HCl* on Si-terminated PtSi(011) (b < a < c) at a preadsorbed Pt coverage of 7.6 nm⁻², 1.58 nm² cell by optB88-vdW//rev-vdW-DF2 (remark: the same calculation in rev-vdW-DF2 missed its lab check on clean surfaces; an adsorbed state may be short-lived; the layer has a lower arrangement that the search missed) → energy of adsorption (negative = exothermic) -0.39 eV
wurtzite AlN (space group P63mc), Ca on Al's site next to interstitial H, charge +1, spin 1/2, about C1 symmetry, nucleus: N with 4 Al at 1.85 to 1.90 Å, 2.82 Å from the atom with the most spin by DFT-HSE06 → smallest-magnitude principal value of the ¹⁴N hyperfine tensor 0.01 MHz, intermediate-magnitude principal value of the ¹⁴N hyperfine tensor 0.03 MHz, principal ¹⁴N hyperfine coupling constant of largest magnitude 9.69 MHz, part of the ¹⁴N hyperfine constant a_iso due to core-electron spin polarization -3.07 MHz
chlorinated m-HfO2(-111), Cl areal density 9.2 × 10¹⁴ cm⁻², reaction Hf* + 4 Cl* + 2 CNCH3(g) → Hf vacancy + HfCl4(CNCH3)2(g) at a top Hf atom (originally bonded to 4 O and 3 Cl), 1.31 nm² cell by ωB97M-V//r2SCAN+rVV10 (remark: not checked against measurements; includes the strain of a crowded layer; may include a rearrangement of the surface) → ΔE_rxn per atom removed (overall reaction) 0.25 eV
B at the Σ11 (113)[1-10] STGB in bcc W, one solute atom per 1.00 nm² by DFT-r2SCAN (remark: this method missed its lab check) → segregation energy from interstitial solution in bulk tungsten to the energetically most favourable site (negative if bound) -4.48 eV